DFT results

Ti at the (11-22)[1-100] symmetric tilt grain boundary in hcp Ru, substituting for Ru, 1.06 solute atoms per nm²; r²SCAN + Landauer transport (remark: this method missed its lab check on pure metals' clean boundaries; may not be converged); specific resistance added to the clean boundary's: 0.069 fΩ m²; specific resistance: 0.461 fΩ m²; mean electron reflection probability: 43.7 %; Landauer conductance per area: 0.9467 ×10¹⁵ S/m²
O at the Σ27 (115)[1-10] symmetric tilt grain boundary in fcc Cu, interstitial, 3.01 solute atoms per nm²; r²SCAN + Landauer transport (remark: this method missed its lab check on pure metals' clean boundaries; may depend on the cell's size; may not be converged); specific resistance added to the clean boundary's: 0.239 fΩ m²; specific resistance: 0.360 fΩ m²; mean electron reflection probability: 28.9 %; Landauer conductance per area: 0.8024 ×10¹⁵ S/m²
Mn substituting for Al at the Σ3 (111)[1-10] symmetric tilt grain boundary in CsCl-type RuAl, segregant areal density 3.24 nm^-2; PBEsol + Landauer transport (remark: the same calculation in r2SCAN missed its lab check on pure metals' clean boundaries; the solute hardly binds there; the solute's site lies off the boundary plane; what a magnetic solute adds depends strongly on the functional; may not be converged); specific resistance added to the clean boundary's: 0.13 fΩ m²; specific resistance: 1.63 fΩ m²; mean electron reflection probability: 69.3 %; Landauer conductance per area: 0.4247 ×10¹⁵ S/m²
O_i at an asymmetric Σ27 GB in bcc Mo ((1 -4 1)/(-11 -4 5), 35.4°), position 8 in the MLIP stability order of 87 sites (most stable = 1), coverage of 0.79 solute atoms per nm²; LAK + Landauer transport (remark: the same calculation in r2SCAN missed its lab check on pure metals' clean boundaries); specific resistance added to the clean boundary's: 0.037 fΩ m²; specific resistance: 1.03 fΩ m²; mean electron reflection probability (incident from the (1 -4 1) grain): 55.3 %; mean electron reflection probability (incident from the (-11 -4 5) grain): 54.4 %; Landauer conductance per area: 0.5307 ×10¹⁵ S/m²
Co solute at the fcc Rh Σ5 (001) twist boundary, substituted for Rh, areal solute concentration 1.38 atoms/nm²; r²SCAN + Landauer transport (remark: this method missed its lab check on pure metals' clean boundaries; what a magnetic solute adds depends strongly on the functional; may not be converged); specific resistance added to the clean boundary's: 0.034 fΩ m²; specific resistance: 0.432 fΩ m²; mean electron reflection probability: 50.7 %; Landauer conductance per area: 1.173 ×10¹⁵ S/m²
interstitial C at the asymmetric 104° grain boundary (2 -3 5)/(-1 0 -1) in MnP-type NiSi, site ranked 3 of 147 from the most stable by a learned potential, 0.79 solute atoms per nm²; PBEsol + Landauer transport (remark: the same calculation in r2SCAN missed its lab check on pure metals' clean boundaries; may depend on the cell's size; may not be converged); specific resistance added to the clean boundary's: -0.085 fΩ m²; specific resistance: 1.76 fΩ m²; mean electron reflection probability (incident from the (2 -3 5) grain): 49.8 %; mean electron reflection probability (incident from the (-1 0 -1) grain): 53.6 %; Landauer conductance per area: 0.2931 ×10¹⁵ S/m²
Cl occupying Ti sites at the (011) twin plane in C54 TiSi2, 3.53 solutes/nm², a < b < c setting; PBEsol + Landauer transport (remark: the same calculation in r2SCAN missed its lab check on pure metals' clean boundaries; may not be converged); specific resistance added to the clean boundary's: 1.01 fΩ m²; specific resistance: 1.80 fΩ m²; mean electron reflection probability: 52.3 %; Landauer conductance per area: 0.2912 ×10¹⁵ S/m²
Cu substituting for Si at the Σ5 (310)[001] symmetric tilt grain boundary in fluorite CoSi2, segregant areal density 1.12 nm^-2; LAK + Landauer transport (remark: the same calculation in r2SCAN missed its lab check on pure metals' clean boundaries; a lower structure may exist; may not be converged); specific resistance added to the clean boundary's: 0.030 fΩ m²; specific resistance: 2.51 fΩ m²; mean electron reflection probability: 66.3 %; Landauer conductance per area: 0.2648 ×10¹⁵ S/m²
B at the Σ3 (111)[1-10] symmetric tilt grain boundary in bcc W, interstitial, 2.87 solute atoms per nm²; r²SCAN + Landauer transport (remark: this method missed its lab check on pure metals' clean boundaries; may not be converged); specific resistance added to the clean boundary's: -0.080 fΩ m²; specific resistance: 1.39 fΩ m²; mean electron reflection probability: 53.9 %; Landauer conductance per area: 0.3886 ×10¹⁵ S/m²
substitutional Zn on the Ni site at the Σ5(310)[001] symmetric tilt grain boundary of CsCl-type NiAl, segregant areal density 1.29 nm^-2; PBEsol + Landauer transport (remark: the same calculation in r2SCAN missed its lab check on pure metals' clean boundaries; may not be converged); specific resistance added to the clean boundary's: 0.018 fΩ m²; specific resistance: 0.574 fΩ m²; mean electron reflection probability: 36.6 %; Landauer conductance per area: 0.6381 ×10¹⁵ S/m²
Ni_Al substitution at the Σ5 (210)[001] STGB in Cu3Au-type Al3Sc, segregant areal density 0.89 nm^-2; r²SCAN + Landauer transport (remark: this method missed its lab check on pure metals' clean boundaries; may not be converged); specific resistance added to the clean boundary's: 0.43 fΩ m²; specific resistance: 1.96 fΩ m²; mean electron reflection probability: 53.0 %; Landauer conductance per area: 0.2705 ×10¹⁵ S/m²
H at the Σ5 (210)[001] symmetric tilt grain boundary in fcc Ir, interstitial, 1.21 solute atoms per nm²; LAK + Landauer transport (remark: the same calculation in r2SCAN missed its lab check on pure metals' clean boundaries; may not be converged); specific resistance added to the clean boundary's: -0.010 fΩ m²; specific resistance: 0.477 fΩ m²; mean electron reflection probability: 49.1 %; Landauer conductance per area: 1.029 ×10¹⁵ S/m²